Calculated properties

r2SCAN+rVV10 run on otherwise H-passivated (110) surface of Si, loss peak (mostly the Si-H stretch of SiH bonded to three Si) in the infrared difference spectrum (after less before, reacting groups only, field normal to the surface, 20 cm-1 line width) of the step BH3(g) → BH2* + H* (at two bonded surface atoms (bare Si and bare Si)), cell area 1.3 nm² (remark: not checked against measurements; this method's intensities are noisy on Si and Ge, and weak ones by twofold or more; the product may have lower forms) finished: loss of infrared intensity per cell, expressed as that of a single line of equal height = 16 km/mol